{"formula": "slab of Si0.5Ge0.5(100) with OH and H bonded to the Si and Ge atoms of each dimer, respectively, on alternating sides of the row", "case": "etch step (*GeH)(*Si)2Si(OH) + H2O(g) + H2O(g) → (*GeH)(*Si)Si(OH)2 + *SiH + H2O(g) (H2O breaking the Si-Si back bond, with a second H2O as the proton's relay), at the Si that starts bonded to O at 1.66, Si at 2.35, Si at 2.36 and Ge at 2.47 Å, whose 2.36 Å bond breaks, 1.22 nm² cell", "xc": "transition-state theory on HSE06-D3(BJ)//r2SCAN+rVV10 with a ωB97M-V cluster correction", "remark": "r2SCAN+rVV10 missed its lab check on barriers; one random arrangement of the alloy", "log base 10 of the per-second reaction rate constant of the adsorbed species at 25 °C": -19.8, "log base 10 of the per-second reaction rate constant of the adsorbed species at 250 °C": -6.8, "log base 10 of the per-second reaction rate constant of the adsorbed species at 600 °C": 0.1}
{"formula": "hydroxylated α-cristobalite SiO2(101) (single silanols, 4.9 OH/nm²)", "case": "reaction O-H* + ScCp3 → O-Sc(C5H5)2* + CpH (first ligand exchange), 1.63 nm² cell", "xc": "transition-state theory on r2SCAN+rVV10", "remark": "this method missed its lab check on barriers", "base-10 log of the elementary-step rate constant, in s⁻¹, from the adsorbed initial state at 100 °C": 9.9, "base-10 log of the elementary-step rate constant, in s⁻¹, from the adsorbed initial state at 200 °C": 10.5, "base-10 log of the elementary-step rate constant, in s⁻¹, from the adsorbed initial state at 300 °C": 10.9, "base-10 log of the elementary-step rate constant, in s⁻¹, from the adsorbed initial state at 400 °C": 11.2}
{"formula": "otherwise uncovered germanium (001) surface with 2×1 periodicity", "case": "reaction F* + H* → HF(g) (recombinative desorption) at facing atoms of two dimer rows (Ge-F and Ge-H), 2.56 nm² cell", "xc": "transition-state theory on rev-vdW-DF2//r2SCAN+rVV10", "remark": "r2SCAN+rVV10 missed its lab check on barriers", "lg(k/s⁻¹) at 300 °C": 1.3, "lg(k/s⁻¹) at 400 °C": 3.1, "lg(k/s⁻¹) at 500 °C": 4.5}